At the HSE06 + transition-state theory with r²SCAN prefactors level, H interstitial in amorphous Ga-Zn-O (Ga:Zn = 2:1) (168-atom sample no. 7) (remark: a learned potential made the glass; the activation energy is too high, to judge by measurements) shows a log10 of the defect's diffusivity in cm²/s (at 100 °C, Fermi level at the conduction band minimum, with trapping at charge -1) of -17.1, a log10 of the defect's diffusivity in cm²/s (at 200 °C, Fermi level at the conduction band minimum, with trapping at charge -1) of -13.9, a log10 of the defect's diffusivity in cm²/s (at 300 °C, Fermi level at the conduction band minimum, with trapping at charge -1) of -11.8 and a log10 of the defect's diffusivity in cm²/s (at 400 °C, Fermi level at the conduction band minimum, with trapping at charge -1) of -10.3.

At the HSE06 + transition-state theory with r²SCAN prefactors level, H interstitial in amorphous Ga-Zn-O (Ga:Zn = 1:5) (150-atom sample no. 2) (remark: a learned potential made the glass; the activation energy is too high, to judge by measurements) shows a log10 of the defect's diffusivity in cm²/s (charge +1, at 100 °C) of -18.3, a log10 of the defect's diffusivity in cm²/s (charge +1, at 200 °C) of -14.7, a log10 of the defect's diffusivity in cm²/s (charge +1, at 300 °C) of -12.4 and a log10 of the defect's diffusivity in cm²/s (charge +1, at 400 °C) of -10.7.

According to DD-PBE0 + transition-state theory with r²SCAN prefactors, an O vacancy in amorphous InGaZnO4 of low density (5.24 g/cm³) (168-atom sample no. 2) (remark: a learned potential made the glass; not checked against measurements) has a log10 of the defect's diffusivity in cm²/s (at 100 °C, Fermi level at the conduction band minimum, with trapping at charge 0) of -37.4, a log10 of the defect's diffusivity in cm²/s (at 200 °C, Fermi level at the conduction band minimum, with trapping at charge 0) of -29.7, a log10 of the defect's diffusivity in cm²/s (at 300 °C, Fermi level at the conduction band minimum, with trapping at charge 0) of -24.7 and a log10 of the defect's diffusivity in cm²/s (at 400 °C, Fermi level at the conduction band minimum, with trapping at charge 0) of -21.2.

At the r²SCAN + transition-state theory level, vacant O site in amorphous Ga₂O₃ (180-atom sample no. 1) (remark: a learned potential made the glass; not checked against measurements) shows a log10 of the defect's diffusivity in cm²/s (charge +2, at 100 °C) of -27.4, a log10 of the defect's diffusivity in cm²/s (charge +2, at 200 °C) of -21.7, a log10 of the defect's diffusivity in cm²/s (charge +2, at 300 °C) of -17.9 and a log10 of the defect's diffusivity in cm²/s (charge +2, at 400 °C) of -15.3.

According to HSE06 + transition-state theory with r²SCAN prefactors, an O vacancy in amorphous In-Ga-Zn oxide (In:Ga:Zn = 5:1:6) (162-atom sample no. 3) (remark: a learned potential made the glass; not checked against measurements; the highest saddle's energy is only estimated; corrected for the glass's own relaxation) has a log10 of the defect's diffusivity in cm²/s (charge +2, at 100 °C) of -22.3, a log10 of the defect's diffusivity in cm²/s (charge +2, at 200 °C) of -18.2, a log10 of the defect's diffusivity in cm²/s (charge +2, at 300 °C) of -15.5 and a log10 of the defect's diffusivity in cm²/s (charge +2, at 400 °C) of -13.6.

According to HISS + transition-state theory with r²SCAN prefactors, an O vacancy in amorphous Ga-Zn oxide (Ga:Zn = 1:2) (156-atom sample no. 1) (remark: a learned potential made the glass; not checked against measurements) has a log10 of the defect's diffusivity in cm²/s (charge +2, at 100 °C) of -23.1, a log10 of the defect's diffusivity in cm²/s (charge +2, at 200 °C) of -18.3, a log10 of the defect's diffusivity in cm²/s (charge +2, at 300 °C) of -15.2 and a log10 of the defect's diffusivity in cm²/s (charge +2, at 400 °C) of -13.1.

According to HSE06 (relaxed in HSE06) + transition-state theory with r²SCAN prefactors, H interstitial in amorphous In-Ga-Zn-O (In:Ga:Zn = 2:3:1) (174-atom sample no. 5) (remark: a learned potential made the glass; the activation energy is too high, to judge by measurements) has a log10 of the defect's diffusivity in cm²/s (charge +1, at 100 °C) of -22.4, a log10 of the defect's diffusivity in cm²/s (charge +1, at 200 °C) of -17.9, a log10 of the defect's diffusivity in cm²/s (charge +1, at 300 °C) of -14.9 and a log10 of the defect's diffusivity in cm²/s (charge +1, at 400 °C) of -12.9.

At the r²SCAN + transition-state theory level, H interstitial in amorphous In-Ga-Zn-O (In:Ga:Zn = 1:2:1) (171-atom sample no. 8) (remark: a learned potential made the glass; the activation energy is too high, to judge by measurements) shows a log10 of the defect's diffusivity in cm²/s (at 100 °C, Fermi level at the conduction band minimum, with trapping at charge -1) of -22.4, a log10 of the defect's diffusivity in cm²/s (at 200 °C, Fermi level at the conduction band minimum, with trapping at charge -1) of -17.9, a log10 of the defect's diffusivity in cm²/s (at 300 °C, Fermi level at the conduction band minimum, with trapping at charge -1) of -14.9 and a log10 of the defect's diffusivity in cm²/s (at 400 °C, Fermi level at the conduction band minimum, with trapping at charge -1) of -12.8.

At the DD-PBE0 + transition-state theory with r²SCAN prefactors level, oxygen vacancy in 3:1:1 amorphous In-Ga-Zn oxide (In:Ga:Zn cation ratio) (mean over samples) (remark: a learned potential made the glass; not checked against measurements) shows a log10 of the defect's diffusivity in cm²/s (at 100 °C, Fermi level at the conduction band minimum, with trapping at charge 0) of -20.4, a log10 of the defect's diffusivity in cm²/s (at 200 °C, Fermi level at the conduction band minimum, with trapping at charge 0) of -16.2, a log10 of the defect's diffusivity in cm²/s (at 300 °C, Fermi level at the conduction band minimum, with trapping at charge 0) of -13.6 and a log10 of the defect's diffusivity in cm²/s (at 400 °C, Fermi level at the conduction band minimum, with trapping at charge 0) of -11.7.

At the r²SCAN + transition-state theory level, H interstitial in amorphous In-Ga-O (In:Ga = 1:2) (180-atom sample no. 1) (remark: a learned potential made the glass; the activation energy is too high, to judge by measurements) shows a log10 of the defect's diffusivity in cm²/s (charge +1, at 100 °C) of -20.0, a log10 of the defect's diffusivity in cm²/s (charge +1, at 200 °C) of -16.1, a log10 of the defect's diffusivity in cm²/s (charge +1, at 300 °C) of -13.5 and a log10 of the defect's diffusivity in cm²/s (charge +1, at 400 °C) of -11.7.

According to r²SCAN + transition-state theory, H interstitial in amorphous In-Ga-Zn-O (In:Ga:Zn = 2:1:2) (mean over samples) (remark: a learned potential made the glass; the activation energy is too high, to judge by measurements) has a log10 of the defect's diffusivity in cm²/s (at 100 °C, Fermi level at the conduction band minimum, with trapping at charge -1) of -18.0, a log10 of the defect's diffusivity in cm²/s (at 200 °C, Fermi level at the conduction band minimum, with trapping at charge -1) of -14.5, a log10 of the defect's diffusivity in cm²/s (at 300 °C, Fermi level at the conduction band minimum, with trapping at charge -1) of -12.3 and a log10 of the defect's diffusivity in cm²/s (at 400 °C, Fermi level at the conduction band minimum, with trapping at charge -1) of -10.7.

At the HISS + transition-state theory with r²SCAN prefactors level, oxygen vacancy (V_O) in amorphous indium gallium oxide with In:Ga = 1:5 (180-atom sample no. 1) (remark: a learned potential made the glass; not checked against measurements) shows a log10 of the defect's diffusivity in cm²/s (charge +2, at 100 °C) of -25.1, a log10 of the defect's diffusivity in cm²/s (charge +2, at 200 °C) of -20.1, a log10 of the defect's diffusivity in cm²/s (charge +2, at 300 °C) of -16.8 and a log10 of the defect's diffusivity in cm²/s (charge +2, at 400 °C) of -14.5.

According to DD-PBE0 + transition-state theory with r²SCAN prefactors, oxygen vacancy (V_O) in amorphous indium gallium oxide with In:Ga = 1:1 (mean over samples) (remark: a learned potential made the glass; not checked against measurements) has a log10 of the defect's diffusivity in cm²/s (at 100 °C, Fermi level at the conduction band minimum, with trapping at charge 0) of -24.3, a log10 of the defect's diffusivity in cm²/s (at 200 °C, Fermi level at the conduction band minimum, with trapping at charge 0) of -19.3, a log10 of the defect's diffusivity in cm²/s (at 300 °C, Fermi level at the conduction band minimum, with trapping at charge 0) of -16.1 and a log10 of the defect's diffusivity in cm²/s (at 400 °C, Fermi level at the conduction band minimum, with trapping at charge 0) of -13.8.

At the DD-PBE0 + transition-state theory with r²SCAN prefactors level, oxygen vacancy in 3:1:2 amorphous In-Ga-Zn oxide (In:Ga:Zn cation ratio) (168-atom sample no. 2) (remark: a learned potential made the glass; not checked against measurements) shows a log10 of the defect's diffusivity in cm²/s (charge +2, at 100 °C) of -21.3, a log10 of the defect's diffusivity in cm²/s (charge +2, at 200 °C) of -17.2, a log10 of the defect's diffusivity in cm²/s (charge +2, at 300 °C) of -14.5 and a log10 of the defect's diffusivity in cm²/s (charge +2, at 400 °C) of -12.7.

According to HISS + transition-state theory with r²SCAN prefactors, oxygen vacancy (V_O) in amorphous indium zinc oxide with In:Zn = 1:2 (156-atom sample no. 1) (remark: a learned potential made the glass; not checked against measurements) has a log10 of the defect's diffusivity in cm²/s (charge +2, at 100 °C) of -19.5, a log10 of the defect's diffusivity in cm²/s (charge +2, at 200 °C) of -15.6, a log10 of the defect's diffusivity in cm²/s (charge +2, at 300 °C) of -13.1 and a log10 of the defect's diffusivity in cm²/s (charge +2, at 400 °C) of -11.3.

At the HSE06 + transition-state theory with r²SCAN prefactors level, oxygen vacancy (V_O) in amorphous indium zinc oxide with In:Zn = 1:1 (162-atom sample no. 6) (remark: a learned potential made the glass; not checked against measurements) shows a log10 of the defect's diffusivity in cm²/s (at 100 °C, Fermi level at the conduction band minimum, with trapping at charge 0) of -18.6, a log10 of the defect's diffusivity in cm²/s (at 200 °C, Fermi level at the conduction band minimum, with trapping at charge 0) of -15.2, a log10 of the defect's diffusivity in cm²/s (at 300 °C, Fermi level at the conduction band minimum, with trapping at charge 0) of -13.0 and a log10 of the defect's diffusivity in cm²/s (at 400 °C, Fermi level at the conduction band minimum, with trapping at charge 0) of -11.5.

According to r²SCAN + transition-state theory, an O vacancy in amorphous In-Ga-Zn oxide (In:Ga:Zn = 1:3:6) (154-atom sample no. 3) (remark: a learned potential made the glass; not checked against measurements) has a log10 of the defect's diffusivity in cm²/s (at 100 °C, Fermi level at the conduction band minimum, with trapping at charge 0) of -21.2, a log10 of the defect's diffusivity in cm²/s (at 200 °C, Fermi level at the conduction band minimum, with trapping at charge 0) of -16.8, a log10 of the defect's diffusivity in cm²/s (at 300 °C, Fermi level at the conduction band minimum, with trapping at charge 0) of -14.0 and a log10 of the defect's diffusivity in cm²/s (at 400 °C, Fermi level at the conduction band minimum, with trapping at charge 0) of -12.1.

According to HSE06 (relaxed in HSE06) + transition-state theory with r²SCAN prefactors, an O vacancy in amorphous In-Ga-Zn oxide (In:Ga:Zn = 1:4:1) (174-atom sample no. 4) (remark: a learned potential made the glass; not checked against measurements) has a log10 of the defect's diffusivity in cm²/s (at 100 °C, Fermi level at the conduction band minimum, with trapping at charge 0) of -22.5, a log10 of the defect's diffusivity in cm²/s (at 200 °C, Fermi level at the conduction band minimum, with trapping at charge 0) of -17.7, a log10 of the defect's diffusivity in cm²/s (at 300 °C, Fermi level at the conduction band minimum, with trapping at charge 0) of -14.7 and a log10 of the defect's diffusivity in cm²/s (at 400 °C, Fermi level at the conduction band minimum, with trapping at charge 0) of -12.5.

According to HSE06 (relaxed in HSE06) + transition-state theory with r²SCAN prefactors, H interstitial in amorphous In-Ga-Zn-O (In:Ga:Zn = 3:2:1) (174-atom sample no. 4) (remark: a learned potential made the glass; the activation energy is too high, to judge by measurements) has a log10 of the defect's diffusivity in cm²/s (charge +1, at 100 °C) of -17.6, a log10 of the defect's diffusivity in cm²/s (charge +1, at 200 °C) of -14.3, a log10 of the defect's diffusivity in cm²/s (charge +1, at 300 °C) of -12.2 and a log10 of the defect's diffusivity in cm²/s (charge +1, at 400 °C) of -10.8.

According to HSE06 + transition-state theory with r²SCAN prefactors, an O vacancy in amorphous In2O3 (180-atom sample no. 2) (remark: a learned potential made the glass; not checked against measurements; corrected for the glass's own relaxation) has a log10 of the defect's diffusivity in cm²/s (charge +2, at 100 °C) of -14.4, a log10 of the defect's diffusivity in cm²/s (charge +2, at 200 °C) of -11.7, a log10 of the defect's diffusivity in cm²/s (charge +2, at 300 °C) of -9.9 and a log10 of the defect's diffusivity in cm²/s (charge +2, at 400 °C) of -8.8.

At the HSE06 + transition-state theory with r²SCAN prefactors level, oxygen vacancy in 1:1:4 amorphous In-Ga-Zn oxide (In:Ga:Zn cation ratio) (156-atom sample no. 4) (remark: a learned potential made the glass; not checked against measurements; the highest saddle's energy is only estimated) shows a log10 of the defect's diffusivity in cm²/s (charge +2, at 100 °C) of -21.2, a log10 of the defect's diffusivity in cm²/s (charge +2, at 200 °C) of -16.8, a log10 of the defect's diffusivity in cm²/s (charge +2, at 300 °C) of -14.0 and a log10 of the defect's diffusivity in cm²/s (charge +2, at 400 °C) of -12.0.

At the r²SCAN + transition-state theory level, oxygen vacancy in 2:1:3 amorphous In-Ga-Zn oxide (In:Ga:Zn cation ratio) (162-atom sample no. 2) (remark: a learned potential made the glass; not checked against measurements; corrected for the glass's own relaxation) shows a log10 of the defect's diffusivity in cm²/s (charge +2, at 100 °C) of -11.4, a log10 of the defect's diffusivity in cm²/s (charge +2, at 200 °C) of -9.1, a log10 of the defect's diffusivity in cm²/s (charge +2, at 300 °C) of -7.7 and a log10 of the defect's diffusivity in cm²/s (charge +2, at 400 °C) of -6.7.

According to HISS + transition-state theory with r²SCAN prefactors, interstitial H in amorphous Ga-Zn oxide (Ga:Zn = 5:1) (174-atom sample no. 2) (remark: a learned potential made the glass; the activation energy is too high, to judge by measurements) has a log10 of the defect's diffusivity in cm²/s (charge +1, at 100 °C) of -15.3, a log10 of the defect's diffusivity in cm²/s (charge +1, at 200 °C) of -12.5, a log10 of the defect's diffusivity in cm²/s (charge +1, at 300 °C) of -10.7 and a log10 of the defect's diffusivity in cm²/s (charge +1, at 400 °C) of -9.5.

According to HSE06 (relaxed in HSE06) + transition-state theory with r²SCAN prefactors, H interstitial in amorphous In-Ga-Zn-O (In:Ga:Zn = 10:1:1) (177-atom sample no. 6) (remark: a learned potential made the glass; the activation energy is too high, to judge by measurements) has a log10 of the defect's diffusivity in cm²/s (charge +1, at 100 °C) of -17.6, a log10 of the defect's diffusivity in cm²/s (charge +1, at 200 °C) of -14.0, a log10 of the defect's diffusivity in cm²/s (charge +1, at 300 °C) of -11.8 and a log10 of the defect's diffusivity in cm²/s (charge +1, at 400 °C) of -10.2.